Ti$_{2}$CAs (space group R$\bar{3}$m), (11$\bar{2}$0) surface, 4.8 Å slab | BEEF-vdW | calculated E$_{g}$: 0.00 eV
Na$_{4}$MgZnCl$_{4}$Br$_{4}$ (space group Immm) | DFT-PBEsol | formation energy per atom: -1.62 eV atom⁻¹
KGeVCl$_{6}$ (space group P312), (11$\bar{2}$0) surface, 9.8 Å slab | hybrid DFT (HSE06) (remark: doubtful: the result may have an error that comes from the set-up or the analysis) | maximum local spin moment: 1.816 μB
inverse perovskite Ba$_{3}$PbO | vdW-DF | polycrystalline P-wave velocity: 3.381 km s⁻¹ | transverse elastic wave velocity in the polycrystal: 2.025 km s⁻¹ | θ$_{D}$ from the mean sound velocity: 203.6 K
Y2CoAl4Ge2, (001) film, about 10 Å thick (on the ordered crystal's own axes) | DFT-PBEsol | work function Φ: 2.84 eV
CaCu$_{2}$GaGe (space group Imm2), (100) surface, 12.0 Å slab | TM | calculated E$_{g}$: 0.00 eV
NbTe$_{4}$ (space group C2/c), Co at the Nb position (Co$_\text{Nb}$), on 1 of 6 sublattice sites | PET-OMat-S (machine-learned potential) | energy of substitution: 2.56 eV
YZrB$_{4}$ (space group P6/mmm), (11$\bar{2}$0) surface, 9.6 Å slab | hybrid DFT (HSE06) | work function Φ: 3.37 eV
MnP-type PdSi (space group Pnma), (110) surface, 8.7 Å slab | r2SCAN+SOC (remark: doubtful: it includes the strain energy of another functional's geometry) | specific surface energy: 1.41 J/m2
Pd$_{8}$In$_{2}$Bi (space group P4/mmm), neutral Bi self-interstitial (Bi$_\text{i}$), 33-atom host supercell, chemical potentials taken from the elemental phases | hybrid DFT (HSE06) (remark: doubtful: it includes the strain energy of another functional's geometry) | energy of formation: 1.41 eV
UGe$_{3}$ (space group Pm$\bar{3}$m), (111) surface, 9.6 Å slab | DFT-PBEsol | work function Φ: 4.11 eV
Zr$_{3}$TaWC$_{5}$ (space group Cm), neutral Ta-on-Zr antisite defect (Ta$_\text{Zr}$) (site 3 of 3), 30-atom simulation cell | r2SCAN+SOC | mean density of states in a window of roughly ±0.4 eV centred on E$_{F}$: 0.257 states/eV per atom
marcasite-type RuN$_{2}$, (001) surface, 5.3 Å slab | DFT (r2SCAN) | mean nearest-neighbor separation: 1.538 Å | extent of the slab's atomic coordinates along the surface normal: 3.900 Å | shortest nearest-neighbor distance: 1.255 Å
HfNb$_{2}$TiO$_{8}$ (space group Cmm2), (010) surface, 10.1 Å slab | DFT (r2SCAN) | mean nearest-neighbor separation: 1.927 Å | extent of the slab's atomic coordinates along the surface normal: 9.335 Å | shortest nearest-neighbor distance: 1.770 Å
Hf$_{3}$NbC$_{4}$ (space group Cmmm), neutral C-site vacancy (V$_\text{C}$) (next to 5 Hf and 1 Nb), 32-atom host supercell, chemical potentials taken from the elemental phases | hybrid DFT (HSE06) (remark: doubtful: it includes the strain energy of another functional's geometry) | energy of formation: 1.27 eV
MoTaS$_{4}$ (space group P$\bar{6}$m2), P at the S position (P$_\text{S}$) (next to 3 Mo), on 1 of 16 sublattice sites | vdW-DF-cx | mean density of states in a window of roughly ±0.4 eV centred on E$_{F}$: 0.471 states/eV per atom
Cd$_{6}$SSe$_{2}$Te$_{3}$ (space group P$\bar{4}$m2) | mBEEF | calculated widest gap in the density of states around E$_{F}$: 1.046 eV | calculated HOMO-LUMO gap: 1.046 eV
LaCoGeN (space group P4/nmm), neutral Co-site vacancy (V$_\text{Co}$), 32-atom simulation cell | DFT-PBEsol | mean density of states in a window of roughly ±0.4 eV centred on E$_{F}$: 0.532 states/eV per atom
Ga$_{2}$SSe$_{2}$ (space group Cc) | GW (G0W0 from HSE06) | calculated widest gap in the density of states around E$_{F}$: 3.065 eV | calculated HOMO-LUMO gap: 3.065 eV
FeAl5 (space group Pmma) | MACE-MPA-0 (machine-learned potential) | Voigt–Reuss–Hill shear modulus: 41.87 GPa | E$_{VRH}$: 108.2 GPa | polycrystalline Poisson's ratio ν (Hill average): 0.293 | polycrystalline P-wave velocity: 6.385 km s⁻¹ | transverse elastic wave velocity in the polycrystal: 3.457 km s⁻¹ | θ$_{D}$ from the mean sound velocity: 465.0 K
KLi$_{2}$Sb (space group Pmmn), (100) surface, 14.2 Å slab | hybrid DFT (HSE06) | E$_{vac}$ − E$_{CBM}$: 2.51 eV
CaPt3Al2 (space group P6/mmm) | hybrid DFT (HSE06) | atomic volume: 17.6 A^3/atom
Mn$_{2}$CoGe (space group F$\bar{4}$3m) | DFT-PBEsol (remark: doubtful) | atomic volume: 11.3 A^3/atom
PtAg$_{5}$, (10-10) film, approximately 13 Å in thickness, {11-20}-oriented in the parent hexagonal frame, mercury in place of the outermost silver | hybrid DFT (HSE06) | calculated E$_{g}$: 0.00 eV
Ba$_{2}$Au$_{4}$In$_{3}$Sb (space group C222) | DFT (r2SCAN) | unit-cell edge length a: 6.978 Å | b lattice parameter: 6.998 Å | lattice constant c: 10.91 Å
Ni (space group R$\bar{3}$m), neutral H interstitial (H$_\text{i}$), 27-atom host supercell, chemical potentials taken from the elemental phases | hybrid DFT (HSE06) (remark: doubtful: it includes the strain energy of another functional's geometry) | energy of formation: -0.40 eV
Ca$_{2}$Pt$_{2}$Pd$_{2}$P$_{3}$ (space group I$\bar{4}$m2), neutral Pd-on-P antisite defect (Pd$_\text{P}$) (4-fold site), 36-atom host supercell, chemical potentials taken from the elemental phases | DFT-PBEsol (remark: doubtful: it relaxed to a cell whose proportions differ from the given one's by over 8%) | energy of formation: 3.44 eV
Sr$_{3}$Si$_{5}$ (space group P31m), neutral Si-site vacancy (V$_\text{Si}$) (8-fold site), Si-rich environment, 48 atoms per supercell | DFT (r2SCAN) | energy of formation: 0.73 eV
TaPd2Cu (space group I4/mmm) | hybrid DFT (HSE06) | calculated E$_{g}$: 0.00 eV
Sc$_{2}$NiPtCu$_{2}$Sn$_{2}$ (space group P$\bar{4}$m2) | DFT-PBEsol (remark: doubtful: the cell and its end members may not have kept one structure) | E$_{mix}$ (ref. ScPtCuSn and ScNiCuSn, both F$\bar{4}$3m): 1.704 meV/atom
MgCdZn$_{4}$O$_{6}$ (space group C2/m), (100) surface, 19.5 Å slab | HLE16 | calculated minimum vertical band gap: 2.277 eV
RbKAgP (space group P21/m), neutral K-on-Rb antisite, 32-atom cell, from the pure elements | AM05 (remark: doubtful: it includes the strain energy of another functional's geometry) | energy of formation: 0.01 eV